compound, system, method, remark, "G_rel of the product complex (25 °C, reference: infinitely separated reactants) [kJ/mol]"
Si–Si bond scission by OH⁻ in water for the silicon model cluster SiF3–SiH2OH, "3 extra explicit H2O, [etchant] = 1 M, associative pathway", ωB97M-V/SMD//B3LYP-D4, this method missed its lab check, -199.1
the aqueous cleavage of the Si-N bond of Si(CH3)2(NH2)-NHSiH3 (a cluster model of SiCN) by two HF, "3 further explicit waters, etchant at 1 mol/L, its parts already together, associative path", LC-ωPBE-D3(BJ)/SMD//B3LYP-D4, this method missed its lab check, -70.9
the aqueous cleavage of the Si-N bond of Si(NHSiH3)(OH)2-NHSiH3 (a cluster model of silicon nitride) by F⁻ with NH4⁺, "3 further explicit waters, etchant at 1 mol/L, its parts already together, associative path", PBE0-D3(BJ)/SMD//B3LYP-D4, this method missed its lab check, -10.9
the aqueous cleavage of the Ge-Ge bond of Ge(OH)2F-GeH3 (a cluster model of germanium) by HF2⁻, "3 further explicit waters, etchant at 1 mol/L, associative path", LC-ωPBE-D3(BJ)/SMD//B3LYP-D4, this method missed its lab check, 1.6